α-quartz SiO2(0001) with 9.7 geminal silanols per nm², reaction O-H* + WF6 → O-WF5* + HF (first ligand exchange), simulation cell of area 1.44 nm² / transition-state theory on rev-vdW-DF2//r²SCAN+rVV10 (remark: r2SCAN+rVV10 missed its lab check on barriers; a lower path may exist) / log10 of the reaction rate per free site (s⁻¹) from the gas phase at 1 Torr and 100 °C: -8.9 / log10 of the reaction rate per free site (s⁻¹) from the gas phase at 1 Torr and 200 °C: -6.9 / log10 of the reaction rate per free site (s⁻¹) from the gas phase at 1 Torr and 300 °C: -5.6 / log10 of the reaction rate per free site (s⁻¹) from the gas phase at 1 Torr and 400 °C: -4.7 / log_10 k(100 °C) for barrier crossing by the adsorbed reactant (k in s⁻¹): -0.7 / log_10 k(200 °C) for barrier crossing by the adsorbed reactant (k in s⁻¹): 1.7
H-terminated Ge(100)-(2×1) (one H per dimer atom), etch step Br2(g) → Br (on a further H) + Br (on the site's own Ge and its neighbour Ge), with the surface's Ge-Ge (the named bond) and Ge-H parted, which frees HBr (the first reaction of Br2 near the Ge-Ge dimer bond of (*Ge)2(*GeH)GeBr), in-plane cell area of 1.28 nm² / transition-state theory on HSE06-D3(BJ)//r²SCAN+rVV10 (remark: r2SCAN+rVV10 missed its lab check on barriers; another bond may react more easily) / log10 of the reaction rate per free site in s⁻¹ from the gas phase at 1 Torr and 25 °C: 1.9 / log10 of the reaction rate per free site in s⁻¹ from the gas phase at 1 Torr and 250 °C: 2.1 / log10 of the reaction rate per free site in s⁻¹ from the gas phase at 1 Torr and 600 °C: 2.3 / log10 of the forward rate constant (s⁻¹) at 25 °C, starting from the adsorbed reactant: 5.1 / log10 of the forward rate constant (s⁻¹) at 250 °C, starting from the adsorbed reactant: 8.3 / log10 of the forward rate constant (s⁻¹) at 600 °C, starting from the adsorbed reactant: 9.9
Si(111), with one Cl on each top Si atom, etch step F2(g) → F (on its neighbour Si) + F (on the site's own Si), with the surface's Si-Si and Si-Si (the named bond) parted, and Si-Cl formed (the first reaction of F2 near the Si-Si back bond of (*Si)2SiCl2; once the site has reacted with 1 Cl2), 1.15 nm² cell / transition-state theory on RPBE//r²SCAN+rVV10 (remark: r2SCAN+rVV10 missed its lab check on barriers; a structure isn't fully relaxed; an adsorbed atom starts beneath the surface; another bond may react more easily; includes the strain of a crowded layer) / log10 of the reaction rate per free site (s⁻¹) from the gas at 1 Torr and 25 °C: -10.6 / log10 of the reaction rate per free site (s⁻¹) from the gas at 1 Torr and 250 °C: -4.5 / log10 of the reaction rate per free site (s⁻¹) from the gas at 1 Torr and 600 °C: -1.1